Q: What does SevenNet-0 (machine-learned potential) give for Ba2ZnSn in Fm-3m?
A: The isotropic shear modulus μ (Hill approximation) is 5.78 GPa, the isotropic Young's modulus in the Voigt–Reuss–Hill (VRH) scheme is 15.78 GPa, the c11 is 22.03 GPa, the c12 is 17.99 GPa, the c44 is 11.29 GPa and the VRH Poisson's ratio is 0.364.

Task: estimate the MACE-MPA-0 (machine-learned potential) result for ordered K0.5Na0.5MgAs in No. 99.
Answer: isotropic shear modulus μ (Hill approximation) 16.52 GPa, isotropic Young's modulus in the Voigt–Reuss–Hill (VRH) scheme 41.84 GPa, c11 71.05 GPa, c12 11.64 GPa, c13 15.85 GPa and c33 44.40 GPa

Task: estimate the GFN1-xTB (tight binding) result for PbSi5C6 in No. 115.
Answer: isotropic shear modulus μ (Hill approximation) 119.2 GPa, isotropic Young's modulus in the Voigt–Reuss–Hill (VRH) scheme 294.6 GPa, c11 382.6 GPa, c12 53.18 GPa and c13 127.8 GPa

Task: estimate the PET-MAD-S 1.6+D3(BJ) (machine-learned potential) result for ordered GaTe0.25S0.75 in No. 156.
Answer: isotropic shear modulus μ (Hill approximation) 21.07 GPa, isotropic Young's modulus in the Voigt–Reuss–Hill (VRH) scheme 52.68 GPa, c11 100.1 GPa, c12 26.80 GPa, c13 12.22 GPa and c33 44.00 GPa

Task: estimate the PBEsol result for CdS in P42/mnm.
Answer: isotropic shear modulus μ (Hill approximation) 12.32 GPa, isotropic Young's modulus in the Voigt–Reuss–Hill (VRH) scheme 34.44 GPa, c11 61.12 GPa, c12 49.21 GPa and c13 49.93 GPa
Experiment gives CdS (P63mc) a Young's modulus of 42 GPa. Experiment gives CdS (hexagonal, P63mc) a shear modulus of 15 GPa (293 K, polycrystal average from single-crystal data).

Task: estimate the MACE-MPA-0+D3(BJ) (machine-learned potential) result for SrZn2O3 in No. 71.
Answer: isotropic shear modulus μ (Hill approximation) 60.42 GPa, isotropic Young's modulus in the Voigt–Reuss–Hill (VRH) scheme 156.4 GPa, VRH Poisson's ratio 0.295, isotropic aggregate VP 5.938 km s⁻¹, speed of sound (shear waves, polycrystal) 3.204 km s⁻¹ and Debye temperature from elastic constants 458.5 K

Task: estimate the PET-MAD-S 1.6 (machine-learned potential) result for In6AlAs7 in No. 119.
Answer: isotropic shear modulus μ (Hill approximation) 26.18 GPa, isotropic Young's modulus in the Voigt–Reuss–Hill (VRH) scheme 68.19 GPa, c11 98.21 GPa, c12 27.03 GPa, c13 46.58 GPa and c33 80.24 GPa

Task: estimate the PBEsol result for OsGaIn in No. 107.
Answer: isotropic shear modulus μ (Hill approximation) 86.64 GPa, isotropic Young's modulus in the Voigt–Reuss–Hill (VRH) scheme 219.6 GPa, c11 257.4 GPa, c12 144.2 GPa, c13 108.3 GPa and c33 201.6 GPa

Task: estimate the PBEsol result for Pb4SnTe5 in No. 12.
Answer: isotropic shear modulus μ (Hill approximation) 28.04 GPa, isotropic Young's modulus in the Voigt–Reuss–Hill (VRH) scheme 69.69 GPa, VRH Poisson's ratio 0.243, isotropic aggregate VP 3.214 km s⁻¹ and speed of sound (shear waves, polycrystal) 1.873 km s⁻¹

Task: estimate the PET-OMat-S (machine-learned potential) result for WCoIrRh in I-4m2.
Answer: isotropic shear modulus μ (Hill approximation) 147.3 GPa, isotropic Young's modulus in the Voigt–Reuss–Hill (VRH) scheme 372.8 GPa, c11 382.3 GPa, c12 186.7 GPa, c13 205.2 GPa and c33 431.9 GPa

Q: What does SevenNet-0 (machine-learned potential) give for Ba3CaN2O in No. 123 (remark: doubtful: the cell is unstable against strain in DFT)?
A: The isotropic shear modulus μ (Hill approximation) is 20.51 GPa, the isotropic Young's modulus in the Voigt–Reuss–Hill (VRH) scheme is 54.69 GPa, the c11 is 76.91 GPa, the c12 is 37.96 GPa, the c13 is 42.96 GPa and the c33 is 94.14 GPa.

Task: estimate the SevenNet-l3i5 (machine-learned potential) result for Cs2Ga2As2O in C2/m.
Answer: isotropic shear modulus μ (Hill approximation) 9.13 GPa, isotropic Young's modulus in the Voigt–Reuss–Hill (VRH) scheme 23.65 GPa, VRH Poisson's ratio 0.295, isotropic aggregate VP 2.561 km s⁻¹, speed of sound (shear waves, polycrystal) 1.380 km s⁻¹ and Debye temperature from elastic constants 150.6 K

Q: What does PET-OMat-S (machine-learned potential) give for ordered NaAl0.5Ga0.5S2 in No. 82?
A: The isotropic shear modulus μ (Hill approximation) is 13.30 GPa, the isotropic Young's modulus in the Voigt–Reuss–Hill (VRH) scheme is 35.53 GPa, the c11 is 73.27 GPa, the c12 is 26.58 GPa, the c13 is 32.13 GPa and the c33 is 31.91 GPa.

Q: What does SevenNet-0 (machine-learned potential) give for CaLaRh2 in No. 225?
A: The isotropic shear modulus μ (Hill approximation) is 18.01 GPa, the isotropic Young's modulus in the Voigt–Reuss–Hill (VRH) scheme is 49.75 GPa, the c11 is 97.89 GPa, the c12 is 56.16 GPa, the c44 is 16.32 GPa and the VRH Poisson's ratio is 0.382.

Q: What does SevenNet-l3i5 (machine-learned potential) give for K2TlAsBr6 in No. 146?
A: The isotropic shear modulus μ (Hill approximation) is 4.70 GPa, the isotropic Young's modulus in the Voigt–Reuss–Hill (VRH) scheme is 12.23 GPa, the c11 is 18.44 GPa, the c12 is 9.41 GPa, the c13 is 6.67 GPa and the c33 is 12.88 GPa.

Task: estimate the PET-OMAD-S (machine-learned potential) result for Mg4GaSn in P4/mmm.
Answer: isotropic shear modulus μ (Hill approximation) 20.14 GPa, isotropic Young's modulus in the Voigt–Reuss–Hill (VRH) scheme 51.86 GPa, c11 65.01 GPa, c12 27.23 GPa, c13 28.67 GPa and c33 67.21 GPa

Q: What does PBEsol give for Na4AuCl3 in No. 221?
A: The isotropic shear modulus μ (Hill approximation) is 12.72 GPa, the isotropic Young's modulus in the Voigt–Reuss–Hill (VRH) scheme is 32.38 GPa, the c11 is 51.88 GPa, the c12 is 9.66 GPa and the c44 is 8.95 GPa.

Q: What does MACE-MPA-0 (machine-learned potential) give for RhNiAl2 in No. 65?
A: The isotropic shear modulus μ (Hill approximation) is 77.27 GPa, the isotropic Young's modulus in the Voigt–Reuss–Hill (VRH) scheme is 203.6 GPa, the c11 is 313.2 GPa, the c12 is 81.99 GPa, the c13 is 152.0 GPa and the c33 is 280.0 GPa.

Task: estimate the LDA result for Cs2AuCl in No. 63.
Answer: isotropic shear modulus μ (Hill approximation) 8.84 GPa, isotropic Young's modulus in the Voigt–Reuss–Hill (VRH) scheme 23.16 GPa, VRH Poisson's ratio 0.310, isotropic aggregate VP 2.384 km s⁻¹ and speed of sound (shear waves, polycrystal) 1.250 km s⁻¹

Q: What does PET-OMAD-S (machine-learned potential) give for B4AsBi3 in No. 121?
A: The isotropic shear modulus μ (Hill approximation) is 54.47 GPa, the isotropic Young's modulus in the Voigt–Reuss–Hill (VRH) scheme is 135.3 GPa, the c11 is 139.7 GPa, the c12 is 60.67 GPa, the c13 is 62.21 GPa and the c33 is 136.7 GPa.

Task: estimate the PET-OMAD-S (machine-learned potential) result for BeCd3SeTe3 in Cm.
Answer: isotropic shear modulus μ (Hill approximation) 14.47 GPa, isotropic Young's modulus in the Voigt–Reuss–Hill (VRH) scheme 39.22 GPa, VRH Poisson's ratio 0.355, isotropic aggregate VP 3.357 km s⁻¹, speed of sound (shear waves, polycrystal) 1.591 km s⁻¹ and Debye temperature from elastic constants 172.8 K

Q: What does PET-OMAD-S (machine-learned potential) give for ScPt2In in No. 123?
A: The isotropic shear modulus μ (Hill approximation) is 43.37 GPa, the isotropic Young's modulus in the Voigt–Reuss–Hill (VRH) scheme is 118.2 GPa, the c11 is 173.8 GPa, the c12 is 140.9 GPa, the c13 is 110.1 GPa and the c33 is 220.5 GPa.

Task: estimate the PET-MAD-S 1.6 (machine-learned potential) result for LiTl4Br3I2 in No. 12.
Answer: isotropic shear modulus μ (Hill approximation) 6.32 GPa, isotropic Young's modulus in the Voigt–Reuss–Hill (VRH) scheme 16.31 GPa, VRH Poisson's ratio 0.290, isotropic aggregate VP 1.893 km s⁻¹, speed of sound (shear waves, polycrystal) 1.030 km s⁻¹ and Debye temperature from elastic constants 102.9 K

Task: estimate the PET-MAD-S 1.6 (machine-learned potential) result for ordered AlAs0.6Sb0.4 in No. 44.
Answer: isotropic shear modulus μ (Hill approximation) 34.61 GPa, isotropic Young's modulus in the Voigt–Reuss–Hill (VRH) scheme 86.99 GPa, VRH Poisson's ratio 0.257, hardness (Vickers, empirical estimate) 5.227 GPa, isotropic aggregate VP 5.179 km s⁻¹ and speed of sound (shear waves, polycrystal) 2.964 km s⁻¹